{"compound": "Ta2AsP(11-20) surface", "space_group": "P-6m2", "system": "8.3 Å thick film", "method": "PET-MAD-S 1.6 (machine-learned potential)", "surface energy [J m-2]": 2.33}
{"compound": "RuCuAl4", "space_group": "P4/mmm", "system": "(101) surface, 10.0 Å film", "method": "PBE", "remark": "doubtful: it includes the strain energy of another functional's geometry", "surface energy [J m-2]": 1.22}
{"compound": "CoAsP(1 0 0) surface", "space_group": "P2_1", "system": "10.4 Å thick film", "method": "PBE", "surface energy [J m-2]": 1.00}
{"compound": "AlBN2(0 1 0) surface", "space_group": "Cm", "system": "5.3 Å thick film", "method": "r²SCAN", "surface energy [J m-2]": 1.90}